K2Mo2Br5Cl3 (space group C2) was studied in DFT (r2SCAN), where its magnetization M equals 0.00 μ_B/atom.
Within r²SCAN+U+rVV10, K2MnI6 (space group P21/c) is found to have an energy of the lowest non-ferromagnetic order relative to the ferromagnetic state of 20 meV per magnetic atom.
Within DFT (r2SCAN), Th2NH3 (space group #164) is found to have a V/N of 12.4 Å3/atom.
Within DFT (PBEsol), YbBi2O4Br (space group #123) is found to have a f-electron excitation energy to the unoccupied bands in the Hubbard-I approximation of 7.6 eV.